DFT results

A C atom (in C16H41HfN4; bonded to 2 H, N and C; C-N 1.49 Å, C-C 1.51 Å; one of 3 alike) of reacted Hf(NEt2)4 (turned into C16H41HfN4 (with H from the slab, on O)) on amorphous SiO2 with 4.1 OH per nm² (coverage 0.34 per nm²) was studied in r²SCAN ΔSCF on r²SCAN+rVV10 geometries (remark: its lab check passed, but had no case like this; one small patch, and a learned potential made the glass; the surface is metastable, as it has a lower form; other products may be lower), where its binding energy E_b of the carbon 1s level with respect to the vacuum level of the surface without adsorbates (calibrated to one measured line) equals 291.50 eV.
A C atom (in CO; bonded to O, and to 3 Mo of the surface) of the adsorbed product of the step W(CO)6 → W(CO)5* + CO* on Mo(110) (clean surface) (coverage 0.89 × 10¹⁴ cm⁻²) was studied in RPBE ΔSCF on r²SCAN+rVV10 geometries (remark: its lab check passed, but had no case like this; the product may have lower forms), where its C 1s core-level binding energy relative to E_F (calibrated against one experimental peak) equals 284.51 eV.
Within PBEsol ΔSCF on r²SCAN+rVV10 geometries, a C atom (in C4F5; bonded to 2 F and C, and to Ru of the surface) of reacted hexafluorobutadiene (split into F (on Ru) and C4F5 (on O and Ru)) on Ru(0001), with a quarter layer of O in hcp hollows (2×2) (coverage 0.99 per nm²) (remark: its lab check passed, but had no case like this; other products may be lower) is found to have a C 1s core-level binding energy relative to E_F (calibrated against one experimental peak) of 287.21 eV.
A C atom (bonded to 3 H and Si; one of 2 alike) of intact adsorbed SiMe2(NMe2)2 on HfO2(-111) (monoclinic, hydroxylated, 2.3 terminal OH nm⁻² + 2.3 bridging OH nm⁻²) (coverage 0.76 × 10¹⁴ cm⁻²) was studied in r²SCAN ΔSCF on r²SCAN+rVV10 geometries (remark: its lab check passed, but had no case like this), where its binding energy E_b of the carbon 1s level with respect to the vacuum level of the surface without adsorbates (calibrated to one measured line) equals 289.43 eV.
A C atom (in C5H4N; bonded to N and C, and to O of the surface) of reacted pyridine (split into C5H4N (on Ir and O) and H (on Ir)) on (111) surface of iridium with 25% of its fcc hollows occupied by oxygen in a 2×2 superstructure (coverage 0.98 × 10¹⁴ cm⁻²) was studied in r²SCAN ΔSCF on r²SCAN+rVV10 geometries (remark: its lab check passed, but had no case like this; other products may be lower), where its C 1s core-level binding energy relative to E_F (calibrated against one experimental peak) equals 286.35 eV.
A C atom (in C9H24HfN3; bonded to 2 H, N and C; one of 3 alike) of the adsorbed product of the step O-H* + Hf(NEtMe)4 → O-Hf(NEtMe)3* + HNEtMe on hydroxylated monoclinic ZrO2(-111) surface (4.5 bridging OH/nm²) (coverage 0.75 × 10¹⁴ cm⁻²) was studied in r²SCAN ΔSCF on r²SCAN+rVV10 geometries (remark: its lab check passed, but had no case like this; the product may have lower forms), where its binding energy E_b of the carbon 1s level with respect to the vacuum level of the surface without adsorbates (calibrated to one measured line) equals 290.14 eV.
Within RPBE ΔSCF on r²SCAN+rVV10 geometries, a C atom (bonded to 3 H and Si; one of 2 alike) of intact adsorbed SiMe2(NMe2)2 on bare W(110) (coverage 0.88 per nm²) (remark: its lab check passed, but had no case like this; at best metastable, as a reacted form is lower) is found to have a C 1s core-level binding energy relative to E_F (calibrated against one experimental peak) of 284.63 eV.
A C atom (in C10H24MoN3; bonded to 3 H and C; one of 6 alike) of the adsorbed product of the step O-H* + Mo(NtBu)2(NMe2)2 → O-Mo(NtBu)2(NMe2)* + HNMe2 on hydroxylated alpha-phase Al2O3 (0001) with 15.3 × 10¹⁴ bridging OH groups per cm² (coverage 0.73 × 10¹⁴ cm⁻²) was studied in r²SCAN ΔSCF on r²SCAN+rVV10 geometries (remark: its lab check passed, but had no case like this; the product may have lower forms), where its binding energy E_b of the carbon 1s level with respect to the vacuum level of the surface without adsorbates (calibrated to one measured line) equals 289.29 eV.
A C atom (bonded to 3 H and N; one of 2 alike) of intact adsorbed SiMe3(NMe2) on bare (10-10) face of AlN (coverage 1.08 × 10¹⁴ cm⁻²) was studied in PBEsol ΔSCF on r²SCAN+rVV10 geometries (remark: its lab check passed, but had no case like this; at best metastable, as a reacted form is lower), where its binding energy E_b of the carbon 1s level with respect to the vacuum level of the surface without adsorbates (calibrated to one measured line) equals 290.85 eV.